wet-etch reaction in which HF in water breaks the Si-Si bond of silicon modeled as a SiF3-SiH3 cluster, with 3 extra explicit water molecules and 1 M etchant, via an associative route by B3LYP-D4/C-PCM (remark: this method missed its lab check; a lower path may exist) → ΔG at 25 °C from the lower to the upper of the two points defining the ωB97M-V barrier 130.5 kJ/mol
the aqueous cleavage of the Ge-Ge bond of GeH(SiH3)2-GeH3 (a cluster model of SiGe) by water, 3 further explicit waters, in pure water, direct path with no adduct by B3LYP-D4/C-PCM (remark: this method missed its lab check; ωB97M-V's barriers for Ge and SiGe are far above those from measured etch rates) → ΔG at 25 °C from the lower to the upper of the two points defining the ωB97M-V barrier 192.4 kJ/mol
aqueous cleavage of the Si-N bond of Si(OSi(OH)3)(OH)2-NHSiH3 (a cluster model of nitride with silica on it) by water, 3 additional explicit water molecules, pure water, associative mechanism by B3LYP-D4/C-PCM (remark: this method missed its lab check; ωB97M-V's Si-N barriers are far below those from measured etch rates) → ΔG at 25 °C from the lower to the upper of the two points defining the ωB97M-V barrier 66.0 kJ/mol
F⁻-induced Zr–O bond scission in the ZrO2 model cluster Zr(OH)2F-OZr(OH)3 in water, explicit solvation by 3 further H2O, 1 mol dm⁻³ etchant, mechanism in which the metal first coordinates the new ligand by B3LYP-D4/C-PCM (remark: this method missed its lab check; the metal has fewer neighbors than in many solids, so may react far more easily than its film; the metal may hold too few waters; ωB97M-V's barriers on metals are below measured ones; forms with a further bridge, which can be much lower, were left out) → ΔG at 25 °C from the lower to the upper of the two points defining the ωB97M-V barrier 55.9 kJ/mol
silicon–carbon bond rupture by OH⁻ together with N(CH3)4⁺ in water for the Si(OSiH3)3–CH3 cluster representing a low-k organosilicate, 3 extra explicit H2O, [preassociated etchant] = 1 M, associative mechanism by B3LYP-D4/C-PCM (remark: this method missed its lab check) → ΔG at 25 °C from the lower to the upper of the two points defining the ωB97M-V barrier 149.1 kJ/mol
the aqueous cleavage of the Si-F bond of Si(OH)2F-F by OH⁻, 3 further explicit waters, etchant at 1 mol/L, associative path by B3LYP-D4/C-PCM (remark: this method missed its lab check) → ΔG at 25 °C from the lower to the upper of the two points defining the ωB97M-V barrier 60.6 kJ/mol
aqueous cleavage of the Ge-O bond of Ge(OH)3-OSiH3 (a cluster model of SiGe's oxide) by water (helped by NH3), with 3 extra explicit water molecules and 1 M etchant, via an associative route by B3LYP-D4/C-PCM (remark: this method missed its lab check) → ΔG at 25 °C from the lower to the upper of the two points defining the ωB97M-V barrier 35.6 kJ/mol
breaking of the Si-N bond by OH⁻(aq) in SiN_x modeled as the cluster Si(NH2)(OH)2-NH2, with 3 extra explicit water molecules and 1 M etchant, via an associative route by B3LYP-D4/C-PCM (remark: this method missed its lab check; ωB97M-V's Si-N barriers are far below those from measured etch rates) → ΔG at 25 °C from the lower to the upper of the two points defining the ωB97M-V barrier 54.9 kJ/mol
breaking of the Si-N bond by OH⁻(aq) in SiN_x modeled as the cluster Si(NH2)3-NH2, with 3 extra explicit water molecules and 1 M etchant, via an associative route by B3LYP-D4/C-PCM (remark: this method missed its lab check; ωB97M-V's Si-N barriers are far below those from measured etch rates) → ΔG at 25 °C from the lower to the upper of the two points defining the ωB97M-V barrier 82.5 kJ/mol
Zn(OH)(H2O)2-OSn(OH)3 + OH⁻ reaction in water (Zn-O cleavage, cluster model of In, Ga, Zn or Sn oxide, e.g. IGZO, ITO), 3 additional explicit water molecules, 1 M etchant, hydrolysis by B3LYP-D4/C-PCM (remark: this method missed its lab check; the metal has fewer neighbors than in many solids, so may react far more easily than its film; the metal may hold too few waters; ωB97M-V's barriers on metals are below measured ones; forms with a further bridge, which can be much lower, were left out) → ΔG at 25 °C from the lower to the upper of the two points defining the ωB97M-V barrier 61.2 kJ/mol
cleavage of the Ge-H bond in GeH(GeH3)2-H (Ge cluster model) by aqueous NH2O⁻, 3 additional explicit water molecules, 1 M etchant, direct pathway without adduct formation by B3LYP-D4/C-PCM (remark: this method missed its lab check; ωB97M-V's barriers for Ge and SiGe are far above those from measured etch rates) → ΔG at 25 °C from the lower to the upper of the two points defining the ωB97M-V barrier 131.6 kJ/mol
aqueous-phase Si–N bond cleavage by H2O in the silicon nitride model cluster Si(NH2)3-NH2, 3 additional explicit water molecules, pure water, associative mechanism by B3LYP-D4/C-PCM (remark: this method missed its lab check; ωB97M-V's Si-N barriers are far below those from measured etch rates) → ΔG at 25 °C from the lower to the upper of the two points defining the ωB97M-V barrier 72.3 kJ/mol
Ta-O bond breaking by HF2⁻(aq) in Ta2O5 modeled as a TaO(OH)2-OTaO(OH)2 cluster, explicit solvation by 3 further H2O, 1 mol dm⁻³ etchant, mechanism in which the metal first coordinates the new ligand by B3LYP-D4/C-PCM (remark: this method missed its lab check; rough, as its top isn't a saddle; the metal has fewer neighbors than in many solids, so may react far more easily than its film; the metal may hold too few waters; ωB97M-V's barriers on metals are below measured ones; forms with a further bridge, which can be much lower, were left out) → ΔG at 25 °C from the lower to the upper of the two points defining the ωB97M-V barrier 67.9 kJ/mol
water attack on cluster-modeled GaAs (Ga(OH)2(H2O)-AsH2) with Ga-As bond rupture in aqueous solution, hydrolysis in pure water, 4 additional explicit water molecules by B3LYP-D4/C-PCM (remark: this method missed its lab check; the metal has fewer neighbors than in many solids, so may react far more easily than its film; the metal may hold too few waters; ωB97M-V's barriers on metals are below measured ones) → ΔG at 25 °C from the lower to the upper of the two points defining the ωB97M-V barrier 74.5 kJ/mol
breaking of the Al-N bond in [Al(OH)3-NH2]⁻ (a model cluster for AlN under alkaline conditions) by H3PO4 in aqueous solution, explicit solvation by 3 further H2O, 1 mol dm⁻³ etchant, mechanism in which the metal first coordinates the new ligand by B3LYP-D4/C-PCM (remark: this method missed its lab check; the metal has fewer neighbors than in many solids, so may react far more easily than its film; the metal may hold too few waters; ωB97M-V's barriers on metals are below measured ones) → ΔG at 25 °C from the lower to the upper of the two points defining the ωB97M-V barrier 21.5 kJ/mol
water attack on Ge(SiH3)(OH)2–H (molecular model of SiGe) with Ge–H bond scission in the aqueous phase, 3 additional explicit water molecules, pure water, associative mechanism by B3LYP-D4/C-PCM (remark: this method missed its lab check; ωB97M-V's barriers for Ge and SiGe are far above those from measured etch rates) → ΔG at 25 °C from the lower to the upper of the two points defining the ωB97M-V barrier 140.2 kJ/mol
attack of OH⁻ on Si(OH)3-CH2SiH3 (a cluster representing SiC or SiCO) with Si–C cleavage in water, with 4 extra explicit water molecules and 1 M etchant, via an associative route by B3LYP-D4/C-PCM (remark: this method missed its lab check; B3LYP-D4 and ωB97M-V disagree, so the saddle may be misplaced) → ΔG at 25 °C from the lower to the upper of the two points defining the ωB97M-V barrier 136.7 kJ/mol
the aqueous cleavage of the Si-O bond of SiF2-O in the ring SiF2O(SiH2O)4 (a cluster model of SiO2) by acid hydrolysis with H3O⁺, 3 further explicit waters, etchant at 1 mol/L, associative path by B3LYP-D4/C-PCM (remark: this method missed its lab check; probably too high, as the hydronium must stay beside the bond) → ΔG at 25 °C from the lower to the upper of the two points defining the ωB97M-V barrier 77.7 kJ/mol
F⁻-induced Si–O bond scission in the SiO2 model cluster Si(OH)3-OSi(OSiH3)3 in water, with 3 extra explicit water molecules and 1 M etchant, via an associative route by B3LYP-D4/C-PCM (remark: this method missed its lab check) → ΔG at 25 °C from the lower to the upper of the two points defining the ωB97M-V barrier 53.5 kJ/mol
wet-etch step in which HF in water breaks the Si-O bond of the SiO2 cluster model Si(OSiH3)2(OH)-OH, with 3 extra explicit water molecules and 1 M etchant, via an associative route by B3LYP-D4/C-PCM (remark: this method missed its lab check) → ΔG at 25 °C from the lower to the upper of the two points defining the ωB97M-V barrier 63.6 kJ/mol
aqueous cleavage of the Si-Sb bond of SiH2(OH)-SbH2 (a cluster model of antimony-doped silicon) by HF2⁻, with 3 extra explicit water molecules and 1 M etchant, via an associative route by B3LYP-D4/C-PCM (remark: this method missed its lab check; the vibrations don't confirm a saddle) → ΔG at 25 °C from the lower to the upper of the two points defining the ωB97M-V barrier 53.5 kJ/mol
SiGe oxide etching by OH⁻(aq) (cluster GeF3-OSiH3, Ge-O bond broken), with 3 extra explicit water molecules and 1 M etchant, via an associative route by B3LYP-D4/C-PCM (remark: this method missed its lab check; rough, as its top isn't a saddle) → ΔG at 25 °C from the lower to the upper of the two points defining the ωB97M-V barrier 36.5 kJ/mol
the aqueous oxidation of the Si-Si bond of Si(SiH3)2(OH)-SiH3 (a cluster model of silicon) by H2O2 with NH3, 3 further explicit waters, etchant at 1 mol/L, its parts already together, multistep oxidation by B3LYP-D4/C-PCM (remark: this method missed its lab check) → ΔG at 25 °C from the lower to the upper of the two points defining the ωB97M-V barrier 61.2 kJ/mol
oxidative attack of HOCl on the Si–Si bond of Si(SiH3)2(OH)–SiH3 (a cluster representing silicon) in water, etchant conc. 1 M, single-step oxidation, 3 added explicit H₂O by B3LYP-D4/C-PCM (remark: this method missed its lab check) → ΔG at 25 °C from the lower to the upper of the two points defining the ωB97M-V barrier 74.9 kJ/mol
wet-etch step in which HCl in water breaks the Ge-O bond of the SiGe cluster model GeH2(SiH3)-OH, 3 extra explicit H2O, [preassociated etchant] = 1 M, associative mechanism by B3LYP-D4/C-PCM (remark: this method missed its lab check) → ΔG at 25 °C from the lower to the upper of the two points defining the ωB97M-V barrier 24.6 kJ/mol
hydrolytic Si–Si cleavage by solvent water at a SiF2-Si edge position of the H-passivated Si10 cage mimicking Si(100), 3 additional explicit water molecules, pure water, associative mechanism by B3LYP-D4/C-PCM (remark: this method missed its lab check) → ΔG at 25 °C from the lower to the upper of the two points defining the ωB97M-V barrier 78.3 kJ/mol
F⁻-induced Ge–Si bond scission in the SiGe model cluster GeH(SiH3)2-SiH3 in water, 3 additional explicit water molecules, 1 M etchant, direct pathway without adduct formation by B3LYP-D4/C-PCM (remark: this method missed its lab check; ωB97M-V's barriers for Ge and SiGe are far above those from measured etch rates) → ΔG at 25 °C from the lower to the upper of the two points defining the ωB97M-V barrier 182.1 kJ/mol
the aqueous cleavage of the Si-O bond of SiF3-OSi(OH)3 (a cluster model of SiO2) by H2PO4⁻, 3 further explicit waters, etchant at 1 mol/L, associative path by B3LYP-D4/C-PCM (remark: this method missed its lab check) → ΔG at 25 °C from the lower to the upper of the two points defining the ωB97M-V barrier 43.2 kJ/mol
aqueous cleavage of the Si-O bond of Si(CH3)2(CH2OC(O)(C(CH3)(=CH2)))-OCH3 by acid hydrolysis with H3O⁺, with 3 extra explicit water molecules and 1 M etchant, via an associative route by B3LYP-D4/C-PCM (remark: this method missed its lab check) → ΔG at 25 °C from the lower to the upper of the two points defining the ωB97M-V barrier 67.4 kJ/mol
aqueous cleavage of the Si-C bond of Si(OH)3-CH2OH (a cluster model of a low-k film, as made or after a plasma) by acid hydrolysis with H3O⁺, 3 extra explicit H2O, [etchant] = 1 M, dissociative mechanism by B3LYP-D4/C-PCM (remark: this method missed its lab check; probably too high, as the hydronium must stay beside the bond) → ΔG at 25 °C from the lower to the upper of the two points defining the ωB97M-V barrier 184.4 kJ/mol
aqueous cleavage of the Si-N bond of SiF-NH at a corner of the cage Si4(NH)6, whose other corners bear H (a cluster model of silicon nitride) by acid hydrolysis with H3O⁺, with 3 extra explicit water molecules and 1 M etchant, via an associative route by B3LYP-D4/C-PCM (remark: this method missed its lab check; ωB97M-V's Si-N barriers are far below those from measured etch rates) → ΔG at 25 °C from the lower to the upper of the two points defining the ωB97M-V barrier 8.1 kJ/mol
aqueous-phase rupture of the Ge–N linkage in Ge(OH)3-NHGe(OH)3, a molecular model of surface-oxidised germanium nitride, by H2O2 whose O–O bond stays unbroken, with 3 extra explicit water molecules and 1 M etchant, via an associative route by B3LYP-D4/C-PCM (remark: this method missed its lab check) → ΔG at 25 °C from the lower to the upper of the two points defining the ωB97M-V barrier 46.0 kJ/mol